Formula	Space group	Functional	Result
hydroxylborite (Mg<sub>3</sub>(BO<sub>3</sub>)(OH)<sub>3</sub>)	-	r²SCAN	energy separation ΔE to the next valence band 0.00 eV
Cs2LiRuI6	P-3m1	HSE	largest unsigned sphere-projected magnetic moment among ruthenium sites 0.88 μB
Pd<sub>2</sub>AgAl<sub>3</sub>	P4/mmm, tetragonal	r²SCAN	Pd–Al nearest-neighbor distance 2.61 Å; Ag–Al nearest-neighbor distance 2.77 Å
La2RhIn	Cmcm	r²SCAN	optical dielectric constant (real part, 633 nm) 2.0; optical dielectric constant (imaginary part, 633 nm) 16
Ni<sub>5</sub>PdZn<sub>6</sub>	Cmmm, orthorhombic	r²SCAN	optical dielectric constant (real part, 633 nm) -7.2; optical dielectric constant (imaginary part, 633 nm) 15
(VO)<sub>2</sub>(SeO<sub>3</sub>)<sub>3</sub>	P2<sub>1</sub>/c, monoclinic	r2SCAN shifted to the HSE06 gap	direct absorption onset at α = 1 μm⁻¹ 3.42 eV; computed absorption threshold measured from the band-gap energy 0.09 eV; direct absorption onset at α = 10 μm⁻¹ 3.59 eV; direct absorption coefficient at 589 nm 0.00 per μm; photovoltaic efficiency limit of a 0.5 μm film from direct optical transitions 1.6 %
NiPdPtAu	P4mm, tetragonal	r²SCAN	site-resolved magnetic moment (Ni) 1.12 μB; site-resolved magnetic moment (Pd) 0.26 μB; site-resolved magnetic moment (Pt) 0.32 μB
ZrSnSb	Fddd, orthorhombic	r²SCAN	avg. Bader charge (Zr) 1.17 e; avg. Bader charge (Sn) -0.47 e; avg. Bader charge (Sb) -0.70 e